dissociation of adsorbed HCHO into CH2* and O* on Si-terminated C54 TiSi2(111) / RPBE//rev-vdW-DF2 / activation energy from the adsorbed reactant 0.63 eV / apparent activation energy relative to the gas-phase reactant -0.18 eV
polar orthorhombic (Pca21) HfO2 with Ce on 6.25% of the cation sites, (111) film at 0% biaxial strain, one quasi-random Hf30Ce2O64 cell, single domain, axis 1 the long one and 3 along the polarization as counted from fluorite / LDA (remark: not checked against measurements) / piezoelectric tensor component e33 -1.51 C/m2 / piezoelectric tensor component e31 -1.22 C/m2 / piezoelectric tensor component e32 -1.35 C/m2 / piezoelectric tensor component e15 -0.11 C/m2 / piezoelectric tensor component e24 0.72 C/m2
bare Ag(111), etch step XeF2(g) → F (on 3 Ag) + XeF (on 2 Ag) (XeF2 breaking its Xe-F bond), 1.15 nm² cell / r²SCAN+rVV10 / zero-point energy correction to the reaction energy, from separated reactants to product -0.02 eV
tetragonal (P42/nmc) Hf0.5Zr0.5O2 with Al on 12.5% of the cation sites and compensating vacancies on 3.12% of the O sites, clamped to the polar phase's (001) plane at +2% biaxial strain, in its own lowest orientation, one quasi-random Hf14Zr14Al4O62 cell / r²SCAN+rVV10 (remark: the tetragonal cell is distorted, and is tetragonal only on average) / ρ 7.455 g/cm³ / effective frequency of the polar phonons 272 cm^-1
(101) surface of α-cristobalite SiO2 with a single-silanol density of 4.9 nm⁻², surface O atom (bonded to Si, and to Si of the adsorbate; 0.1 Å above the adsorbate-free surface's top heavy atom) beside the adsorbed product of the step O-SiH(NMe2)2* → O-SiH(NMeCH2)* + HNMe2 (earlier: SiH(NMe2)3 binds at O-H and loses NMe2 as HNMe2), coverage 0.61 per nm² / r²SCAN on r²SCAN+rVV10 geometries (remark: the product may have lower forms) / Q_Bader of O (ground state) -1.63 e / Q_Bader of O (final state, incl. core-hole charge) -0.91 e
gaseous B(NCO)3⁻, doublet, anion of: tris(isocyanato)borane / ωB97X-D3(BJ) / boron–nitrogen distance (centre to ligand) 1.473 Å / θ_N-B-N 116 deg
a 2-atom Al cluster on Si(100)-(2×1), with one H on each dimer atom, lowest form found, including any reaction with the surface / r²SCAN+rVV10 (remark: this method missed its lab check; it reacts with the surface, and a lower structure may well be missing) / energy released per atom when isolated adatoms aggregate into the cluster (positive if exothermic) 0.81 eV / per-atom energy with the bulk metal as zero 1.69 eV / binding energy per atom relative to free atoms (positive = bound) 2.05 eV
the aqueous equilibrium [Ti(OH)4(H2O)2] + C3H7NO3 ⇌ [Ti(C3H6NO3)(OH)3(H2O)] + 2 H2O, ligand, in any protonation state: L-serinate / LC-ωPBE-D3(BJ)/SMD//B3LYP-D4 with no outer waters (remark: not checked against measurements, and ωB97M-V/SMD's mean absolute error on binding constants is 8.1 log units) / log10 equilibrium constant (25 °C) 9.5
single Ag atom on freestanding graphene with a divacancy whose 4 edge carbons each bind a single H, where it lands, in a periodic sheet of 74 atoms / r²SCAN+rVV10 / vacuum level on the atom's side minus Fermi level 4.18 eV
InGaZnO4 in a low-density amorphous state at 4.75 g/cm³, In atom (bonded to 5 O at 2.07 to 2.25 Å), defect-free, quenched sample 5 / r²SCAN with semicore states (remark: such values missed their lab check, which had only other elements; a learned potential made the glass) / C_Q (e²qQ/h) of ¹¹⁵In 122 MHz
RhAl (Pm-3m), free-standing 0.63 nm thick (110) film, 3 atomic layers, with 8 O atoms/nm² adsorbed in an ordered layer on the top face, 300 K, current along [1-10] / RPBE on rescaled r²SCAN geometries (remark: not checked against measurements) / G_ball/W 2.87 G₀/nm / ballistic electrical conductance divided by cross-section area 0.348 ×10¹⁵ S/m² / ballistic conductance per area normalized to the bulk value 0.828 / (σ/τ)/(σ/τ)_bulk at equal constant τ 0.277 / fraction of the adsorbate-free film's ballistic conductance along the same lattice direction 0.525
the gas-phase reaction In(iPr-fmd)3 + NH3 → In(NH2)(iPr-fmd)2 + HiPr-fmd, iPr-fmd: N,N'-diisopropylformamidinato / ωB97M-V//PBE0-D3(BJ) (remark: not checked against measurements) / molar enthalpy of reaction, Δ_rH_m, at 298 K 84.3 kJ/mol / Gibbs free energy change of the reaction at 298 K and 1 bar 56 kJ/mol / Gibbs free energy change of the reaction at 500 K and 1 bar 35 kJ/mol / Gibbs free energy change of the reaction at 700 K and 1 bar 14 kJ/mol
amorphous In-Ga-Zn-O (In:Ga:Zn = 2:2:1), O atom (bonded to 1 In, 2 Ga and 1 Zn at 1.87 to 2.30 Å), defect-free, quenched sample 3 / r2SCAN (remark: such values missed their lab check; a learned potential made the glass) / C_Q (e²qQ/h) of ¹⁷O -2.63 MHz / electric field gradient asymmetry parameter 0.57
an O vacancy in amorphous In-Zn oxide (In:Zn = 1:5), mean over samples / DD-PBE0 + transition-state theory with r²SCAN prefactors (remark: a learned potential made the glass; not checked against measurements) / trap-limited defect diffusivity at 100 °C as log10(D in cm²/s), E_F at the CBM, trapping in charge state 0 -20.3 / trap-limited defect diffusivity at 200 °C as log10(D in cm²/s), E_F at the CBM, trapping in charge state 0 -16.2 / trap-limited defect diffusivity at 300 °C as log10(D in cm²/s), E_F at the CBM, trapping in charge state 0 -13.5 / trap-limited defect diffusivity at 400 °C as log10(D in cm²/s), E_F at the CBM, trapping in charge state 0 -11.6
gas-phase reaction SiH3I → SiHI + H2 / optB88-vdW//PBE0-D3(BJ) (remark: not checked against measurements) / 298 K enthalpy of reaction 167.4 kJ/mol
BaAg5 (P6/mmm) / PBEsol + Boltzmann transport (remark: the same calculation in r2SCAN missed its lab check) / phonon-limited electrical resistivity along a at 373 K 44.1 μΩ cm / ρ_ph along the c axis at 373 K 14.7 μΩ cm / orientationally averaged phonon-limited resistivity at 373 K 26.4 μΩ cm
monoclinic gallia, O_i–Al_Ga, charge +1, spin 1/2, on the Ga site with 6 O at a mean 2.00 Å, about C1 symmetry, nucleus: O with 1 O at 1.31 Å and 1 Al at 1.91 Å, part of the defect and with the most spin / HSE06 / spin-up minus spin-down p occupation in the atom's PAW sphere 0.436 electrons
amorphous indium zinc oxide with an atomic In:Zn ratio of 5:1, O atom (bonded to 2 In and 1 Zn; to 3 In and 1 Zn without the defect; 3.99 Å from the defect) at an O vacancy holding one H (charge +1; as H on metal; the missing O was bonded to 4 In and 1 Zn; nearest metals Zn at 1.9 Å, In at 2.4 Å, In at 2.6 Å, In at 2.8 Å and In at 2.8 Å) / LAK on r²SCAN geometries (remark: such values missed their lab check; a learned potential made the glass) / C_Q (e²qQ/h) of ¹⁷O 3.87 MHz
titanium(III) nitride (Fm-3m), Ru_N, rich limits set by the pure elements or spontaneous vacancies, ignoring other compounds / r2SCAN (remark: not checked against measurements) / solution energy of Ru under Ti-rich conditions, relative to bulk Ru 5.32 eV / solution energy of Ru under N-rich conditions, relative to bulk Ru 7.54 eV
lanthanum nickel dicarbide (Amm2), r2SCAN structure, axes a < b < c / r²SCAN with spin–orbit coupling / G/A (ballistic) across (111) 0.480 ×10¹⁵ S/m²
reaction IrCp(CO)2* → Ir(CO)2* + (Cp)* on Ir(211) / RPBE//rev-vdW-DF2 (remark: the barrier may be too low, as DFT didn't follow the whole path; it probably has a faster way to split; an earlier saddle may be higher; the top lies below the separated reactants or products) / apparent activation energy relative to the gas-phase reactant -2.82 eV
gas-phase dissociation SeMe(SiH3) → Se(SiH3) + CH3 / ωB97M-V//ωB97X-D3(BJ) (remark: not checked against measurements) / bond cleavage energy at 0 K 2.61 eV
Li (Fm-3m) / r2SCAN (remark: not checked against measurements) / closed electron pocket share of the Fermi surface area 100 %
gaseous RhCp(CO)(PMe3)⁻, doublet, anion of: carbonyl(cyclopentadienyl)(trimethylphosphine)rhodium / ωB97X-D3(BJ) (remark: the ion is at best metastable) / smallest rhodium–carbon internuclear separation (central atom to ligand) 1.836 Å / maximum Rh–C distance (central atom to ligand) 2.765 Å / distance between Rh and P 2.188 Å / θ(C-Rh-Cp) 139 deg / C–Rh–P interatomic angle 95 deg / angle subtended at Rh by the cyclopentadienyl ring centre and the P atom 126 deg